Computed values

hybrid DFT (HSE06) predicts that interstitial C near the interface of Al2O3 on 4H-SiC(0001) (0.6 Å into the amorphous Al2O3 from interface 2, the C face, (000-1), of 4H-SiC against Al2O3, bonded to 1 C + 1 O at charge +2, bonded to 1 Al + 1 C + 1 O at charge -4) (remark: one site in one model; shallow levels aren't counted; includes a wider rearrangement of the stack) has a stable charge state q at E_F = E_V (4H-SiC) of 0.00 e and a stable charge state at the CBM of 4H-SiC of -4 e.
HISS gives interstitial H near the interface of SiO2 on 4H-SiC(1-100) (1.8 Å into the amorphous SiO2 from interface 2, bonded to 1 O at charge +1, bonded to 1 O at charge -1) (remark: one site in one model; shallow levels aren't counted; involves a charge that breaks a bond of the interface's own; the H stays a proton, with its electrons on the stack's own atoms) a stable charge state q at E_F = E_V (4H-SiC) of 1 e and a stable charge state at the CBM of 4H-SiC of -1 e.